We ran r2SCAN on HfIr (P2_1/m, #11) and found that its field gradient Vzz (Hf) is 9.33 ×10²¹ V/m², its quadrupole coupling size (Hf) is 760 MHz, its highest NQR line (Hf) is 154 MHz, its field gradient Vzz (Ir) is 7.29 ×10²¹ V/m² and its field gradient's asymmetry (Ir) is 0.64.
When the 119Sn nuclear gamma resonance (NGR) spectrum of HgSnAs2 (I-42d, #122) is calculated with r²SCAN+rVV10, the field gradient Vzz (Sn) is -0.139 ×10²¹ V/m².
When CaLaP (I4/mmm, #139) is calculated with r²SCAN+rVV10, the field gradient Vzz (Ca) is -1.29 ×10²¹ V/m², the field gradient's asymmetry (Ca) is 0.22, the quadrupole coupling size (Ca) is 1.27 MHz, the highest NQR line (Ca) is 0.271 MHz, the field gradient Vzz (La) is 2.41 ×10²¹ V/m² and the quadrupole coupling size (La) is 12.0 MHz.
We ran r²SCAN+rVV10 on BaAuAs2 (Cmcm, #63) and found that its field gradient Vzz (Au) is -3.79 ×10²¹ V/m² and its field gradient's asymmetry (Au) is 0.22.
We ran r2SCAN on Y2Pt3Zn (P6_3/mmc, #194) and found that its field gradient Vzz (Pt) is -20.1 ×10²¹ V/m² and its field gradient's asymmetry (Pt) is 0.74.
When CaYAuZn (P4mm, #99) is calculated with r2SCAN, the field gradient Vzz (Au) is -10.3 ×10²¹ V/m², the field gradient's asymmetry (Au) is 0.00, the quadrupole coupling size (Au) is 136 MHz and the highest NQR line (Au) is 67.8 MHz.
When NiPt6Cu5 (P2/m) is calculated with r2SCAN, the field gradient Vzz (Ni) is 1.98 ×10²¹ V/m², the field gradient's asymmetry (Ni) is 0.33, the quadrupole coupling size (Ni) is 7.76 MHz and the highest NQR line (Ni) is 3.95 MHz.
When Ba5Cu2Ga (I4/mcm, #140) is calculated with r2SCAN, the field gradient Vzz (Ga) is 0.28 ×10²¹ V/m² and the field gradient's asymmetry (Ga) is 0.00.
We ran r2SCAN on FeRu4Ir4 (I4/mmm) and found that its field gradient Vzz (Ir) is 3.40 ×10²¹ V/m², its field gradient's asymmetry (Ir) is 0.31, its quadrupole coupling size (Ir) is 67.0 MHz and its highest NQR line (Ir) is 34.0 MHz.
We ran r²SCAN+U on RaCuOsO5 (C2/c, #15) and found that its field gradient Vzz (Os) is -11.5 ×10²¹ V/m², its field gradient's asymmetry (Os) is 0.65, its quadrupole coupling size (Os) is 239 MHz and its highest NQR line (Os) is 128 MHz.
When Y3Mg3PtCuAu (P-6, #174) is calculated with r2SCAN, the field gradient Vzz (Pt) is 25.7 ×10²¹ V/m² and the field gradient's asymmetry (Pt) is 0.00.
When Pt2CuB (Cmcm, #63) is calculated with r2SCAN, the field gradient Vzz (Pt) is -10.9 ×10²¹ V/m² and the field gradient's asymmetry (Pt) is 0.94.
We ran r2SCAN on ZrPd3Au2 (Cmmm, #65) and found that its field gradient Vzz (Au) is -10.6 ×10²¹ V/m² and its field gradient's asymmetry (Au) is 0.01.
When Ni8Pt2Ge (C2/m, #12) is calculated with r2SCAN, the field gradient Vzz (Pt) is 4.11 ×10²¹ V/m² and the field gradient's asymmetry (Pt) is 0.89.
When La2IrPdC (P4/mmm, #123) is calculated with r2SCAN, the field gradient Vzz (Ir) is -78.6 ×10²¹ V/m² and the field gradient's asymmetry (Ir) is 0.00.
When RbHgAuS2 (P2/c) is calculated with r²SCAN+rVV10, the field gradient Vzz (Hg) is 17.8 ×10²¹ V/m² and the field gradient's asymmetry (Hg) is 0.42.
We ran r2SCAN on IrV2S4 (C2/m, #12) and found that its field gradient Vzz (Ir) is 8.77 ×10²¹ V/m², its field gradient's asymmetry (Ir) is 0.75, its quadrupole coupling size (Ir) is 173 MHz and its highest NQR line (Ir) is 94.4 MHz.
We ran r2SCAN on LaMgCoGe2 (I-4m2, #119) and found that its field gradient Vzz (Ge) is 10.4 ×10²¹ V/m², its field gradient's asymmetry (Ge) is 0.29, its quadrupole coupling size (Ge) is 49.1 MHz and its highest NQR line (Ge) is 8.13 MHz.
We ran r2SCAN on Ba2AgAu2 (P4/mbm) and found that its field gradient Vzz (Au) is 15.8 ×10²¹ V/m², its field gradient's asymmetry (Au) is 0.07, its quadrupole coupling size (Au) is 209 MHz and its highest NQR line (Au) is 105 MHz.
When Mn2Ni2IrPtAl2 (P-4m2, #115) is calculated with r2SCAN, the field gradient Vzz (Ir) is 0.66 ×10²¹ V/m² and the field gradient's asymmetry (Ir) is 0.00.
When FrAuSn2 (Cmcm, #63) is calculated with r2SCAN, the field gradient Vzz (Au) is 23.1 ×10²¹ V/m², the field gradient's asymmetry (Au) is 0.25, the quadrupole coupling size (Au) is 306 MHz and the highest NQR line (Au) is 155 MHz.
We ran r2SCAN on MoPd2Au2 (P-3m1, #164) and found that its field gradient Vzz (Mo) is 0.59 ×10²¹ V/m², its quadrupole coupling size (Mo) is 0.314 MHz and its highest NQR line (Mo) is 0.094 MHz.
We ran r2SCAN on Sc4Ir2Al (R-3m, #166) and found that its field gradient Vzz (Ir) is 6.25 ×10²¹ V/m², its field gradient's asymmetry (Ir) is 0.00, its quadrupole coupling size (Ir) is 123 MHz and its highest NQR line (Ir) is 61.6 MHz.
When CaYAuSi3 (Fmmm) is calculated with r2SCAN, the field gradient Vzz (Au) is 14.9 ×10²¹ V/m², the field gradient's asymmetry (Au) is 0.12, the quadrupole coupling size (Au) is 197 MHz and the highest NQR line (Au) is 98.5 MHz.